First-principles data

Q: What does scalar-relativistic LDA give for a single gas-phase pair of neutral K and Te atoms (lowest-energy electronic solution found, vs. two non-interacting atoms) (remark: not checked against measurements)?
A: The V(r = 0.25 Å) is 10173.9 eV, the V(r = 0.3 Å) is 6694.7 eV, the V(r = 0.35 Å) is 4514.1 eV, the V(r = 0.4 Å) is 3170.6 eV, the V(r = 0.45 Å) is 2305.7 eV and the V(r = 0.5 Å) is 1729.2 eV.

Task: estimate the scalar-relativistic r2SCAN result for a neutral S atom interacting with a second neutral S atom in vacuum (lowest-energy electronic solution found, vs. two non-interacting atoms) (remark: not checked against measurements).
Answer: V(r = 1 Å) 69.71 eV, V(r = 1.1 Å) 42.50 eV, V(r = 1.2 Å) 24.10 eV, V(r = 1.3 Å) 12.19 eV, V(r = 1.4 Å) 4.688 eV and V(r = 1.5 Å) 0.112 eV

Task: estimate the scalar-relativistic PBE0 result for an isolated pair of neutral La and Hg atoms (lowest electronic state found, relative to the separate atoms) (remark: not checked against measurements).
Answer: V(r = 2.6 Å) 0.241 eV, V(r = 2.8 Å) -0.175 eV and V(r = 3 Å) -0.316 eV

Task: estimate the scalar-relativistic CCSD(T) result for a single gas-phase pair of neutral Sb and Os atoms (lowest-energy electronic solution found, vs. two non-interacting atoms) (remark: not checked against measurements; lacks spin-orbit coupling, which matters here).
Answer: V(r = 1.1 Å) 196.6 eV, V(r = 1.2 Å) 127.4 eV, V(r = 1.3 Å) 82.90 eV, V(r = 1.4 Å) 53.22 eV, V(r = 1.5 Å) 33.97 eV and V(r = 1.6 Å) 20.78 eV

Task: estimate the scalar-relativistic MP2 result for an isolated pair of neutral Ru and Re atoms (lowest electronic state found, relative to the separate atoms) (remark: not checked against measurements; lacks spin-orbit coupling, which matters here).
Answer: V(r = 1.2 Å) 80.32 eV, V(r = 1.3 Å) 45.66 eV, V(r = 1.4 Å) 24.25 eV and V(r = 2 Å) -0.669 eV

Task: estimate the scalar-relativistic MP2 result for an isolated pair of neutral Cs and Hf atoms (lowest electronic state found, relative to the separate atoms) (remark: not checked against measurements; lacks spin-orbit coupling, which matters here).
Answer: V(r = 2 Å) 7.239 eV, V(r = 2.4 Å) 1.586 eV, V(r = 2.6 Å) 0.710 eV, V(r = 2.8 Å) 0.318 eV and V(r = 3 Å) 0.199 eV

Task: estimate the scalar-relativistic CCSD(T) result for a single gas-phase pair of neutral Os and Pt atoms (lowest-energy electronic solution found, vs. two non-interacting atoms) (remark: not checked against measurements).
Answer: V(r = 0.45 Å) 7774.8 eV, V(r = 0.5 Å) 5432.0 eV and V(r = 1 Å) 312.1 eV

Task: estimate the scalar-relativistic Hartree-Fock result for a single gas-phase pair of neutral B and I atoms (lowest-energy electronic solution found, vs. two non-interacting atoms) (remark: not checked against measurements).
Answer: V(r = 0.2 Å) 5139.1 eV, V(r = 0.25 Å) 3216.8 eV, V(r = 0.3 Å) 2123.4 eV, V(r = 0.35 Å) 1476.9 eV, V(r = 0.4 Å) 1072.2 eV and V(r = 0.45 Å) 800.7 eV

Task: estimate the scalar-relativistic Hartree-Fock result for a single gas-phase pair of neutral Tc and Te atoms (lowest-energy electronic solution found, vs. two non-interacting atoms) (remark: not checked against measurements).
Answer: V(r = 1.4 Å) 54.73 eV, V(r = 1.5 Å) 36.94 eV, V(r = 1.6 Å) 24.36 eV, V(r = 1.8 Å) 10.01 eV, V(r = 2 Å) 3.303 eV and V(r = 2.2 Å) 0.351 eV

Task: estimate the scalar-relativistic Hartree-Fock result for a single gas-phase pair of neutral Be and Y atoms (lowest-energy electronic solution found, vs. two non-interacting atoms) (remark: not checked against measurements).
Answer: V(r = 0.1 Å) 10734.8 eV, V(r = 0.125 Å) 7414.7 eV, V(r = 0.15 Å) 5357.8 eV, V(r = 0.2 Å) 3104.2 eV, V(r = 0.25 Å) 2007.1 eV and V(r = 0.3 Å) 1391.0 eV

Q: What does scalar-relativistic PBE0 give for a single gas-phase pair of neutral W and Au atoms (lowest-energy electronic solution found, vs. two non-interacting atoms) (remark: not checked against measurements; lacks spin-orbit coupling, which matters here)?
A: The V(r = 1.1 Å) is 192.6 eV, the V(r = 1.2 Å) is 120.8 eV, the V(r = 1.3 Å) is 76.45 eV, the V(r = 1.4 Å) is 48.69 eV, the V(r = 1.5 Å) is 30.91 eV and the V(r = 1.6 Å) is 19.24 eV.

Task: estimate the scalar-relativistic PBE0 result for a single gas-phase pair of neutral Ne and Sr atoms (lowest-energy electronic solution found, vs. two non-interacting atoms) (remark: not checked against measurements).
Answer: V(r = 1.1 Å) 46.80 eV, V(r = 1.2 Å) 32.33 eV, V(r = 1.3 Å) 22.29 eV, V(r = 1.4 Å) 15.24 eV, V(r = 1.5 Å) 10.33 eV and V(r = 1.6 Å) 6.962 eV

Task: estimate the scalar-relativistic Hartree-Fock result for a single gas-phase pair of neutral Ge and Zr atoms (lowest-energy electronic solution found, vs. two non-interacting atoms) (remark: not checked against measurements).
Answer: V(r = 0.3 Å) 8181.0 eV, V(r = 0.35 Å) 5529.6 eV, V(r = 0.4 Å) 3828.7 eV, V(r = 0.45 Å) 2736.4 eV, V(r = 0.5 Å) 2024.7 eV and V(r = 0.6 Å) 1097.2 eV

Q: What does scalar-relativistic CCSD(T) give for an isolated pair of neutral Sc and Mo atoms (lowest electronic state found, relative to the separate atoms) (remark: not checked against measurements; less sure, as one determinant describes the pair poorly)?
A: The V(r = 1.8 Å) is 0.133 eV and the V(r = 2 Å) is -0.906 eV.

Task: estimate the scalar-relativistic Hartree-Fock result for a single gas-phase pair of neutral Si and V atoms (lowest-energy electronic solution found, vs. two non-interacting atoms) (remark: not checked against measurements).
Answer: V(r = 1 Å) 71.15 eV, V(r = 1.1 Å) 45.82 eV, V(r = 1.2 Å) 30.25 eV, V(r = 1.3 Å) 20.00 eV, V(r = 1.4 Å) 13.44 eV and V(r = 1.5 Å) 9.107 eV

Q: What does scalar-relativistic MP2 give for an isolated pair of neutral Cr and Rh atoms (lowest electronic state found, relative to the separate atoms) (remark: not checked against measurements)?
A: The V(r = 0.7 Å) is 536.8 eV, the V(r = 0.8 Å) is 301.4 eV, the V(r = 0.9 Å) is 175.1 eV, the V(r = 1 Å) is 103.2 eV, the V(r = 1.1 Å) is 59.90 eV and the V(r = 1.2 Å) is 33.22 eV.

Task: estimate the scalar-relativistic PBE0 result for a single gas-phase pair of neutral Cr and Ru atoms (lowest-energy electronic solution found, vs. two non-interacting atoms) (remark: not checked against measurements).
Answer: V(r = 2 Å) -1.013 eV

Q: What does scalar-relativistic CCSD(T) give for a single gas-phase pair of neutral Mg and Cl atoms (lowest-energy electronic solution found, vs. two non-interacting atoms) (remark: not checked against measurements)?
A: The V(r = 1.5 Å) is 5.466 eV, the V(r = 1.6 Å) is 2.116 eV, the V(r = 1.8 Å) is -1.516 eV and the V(r = 2 Å) is -2.874 eV.

Task: estimate the scalar-relativistic ωB97M-V result for an isolated pair of neutral Mo and In atoms (lowest electronic state found, relative to the separate atoms) (remark: not checked against measurements).
Answer: V(r = 0.35 Å) 8202.6 eV, V(r = 0.4 Å) 5623.7 eV, V(r = 0.45 Å) 4010.8 eV, V(r = 0.5 Å) 2965.9 eV, V(r = 0.6 Å) 1706.1 eV and V(r = 0.7 Å) 998.2 eV

Task: estimate the scalar-relativistic CCSD(T) result for a single gas-phase pair of neutral Al and Rh atoms (lowest-energy electronic solution found, vs. two non-interacting atoms) (remark: not checked against measurements).
Answer: V(r = 0.2 Å) 10612.5 eV, V(r = 0.25 Å) 6503.5 eV, V(r = 0.3 Å) 4263.4 eV, V(r = 0.35 Å) 2962.2 eV, V(r = 0.4 Å) 2124.3 eV and V(r = 0.45 Å) 1524.7 eV

Task: estimate the scalar-relativistic CCSD(T) result for a single gas-phase pair of neutral H and Cd atoms (lowest-energy electronic solution found, vs. two non-interacting atoms) (remark: not checked against measurements).
Answer: V(r = 0.25 Å) 633.3 eV, V(r = 0.3 Å) 431.8 eV, V(r = 0.35 Å) 300.5 eV, V(r = 0.4 Å) 212.2 eV, V(r = 0.45 Å) 152.1 eV and V(r = 0.5 Å) 110.8 eV

Q: What does scalar-relativistic LDA give for a single gas-phase pair of neutral Sn and Ta atoms (lowest-energy electronic solution found, vs. two non-interacting atoms) (remark: not checked against measurements)?
A: The V(r = 0.4 Å) is 8055.0 eV, the V(r = 0.45 Å) is 5546.0 eV, the V(r = 0.5 Å) is 3931.8 eV, the V(r = 0.6 Å) is 2131.2 eV, the V(r = 0.7 Å) is 1217.1 eV and the V(r = 0.8 Å) is 713.0 eV.

Q: What does scalar-relativistic PBE0 give for a single gas-phase pair of neutral K and Hf atoms (lowest-energy electronic solution found, vs. two non-interacting atoms) (remark: not checked against measurements; lacks spin-orbit coupling, which matters here)?
A: The V(r = 1 Å) is 143.9 eV, the V(r = 1.1 Å) is 95.00 eV, the V(r = 1.2 Å) is 63.96 eV, the V(r = 1.3 Å) is 43.80 eV, the V(r = 1.4 Å) is 30.32 eV and the V(r = 1.5 Å) is 20.94 eV.

Task: estimate the scalar-relativistic r2SCAN result for a single gas-phase pair of neutral B and As atoms (lowest-energy electronic solution found, vs. two non-interacting atoms) (remark: not checked against measurements).
Answer: V(r = 0.8 Å) 73.52 eV, V(r = 0.9 Å) 46.55 eV, V(r = 1 Å) 29.12 eV, V(r = 1.1 Å) 17.37 eV, V(r = 1.2 Å) 9.434 eV and V(r = 1.3 Å) 4.218 eV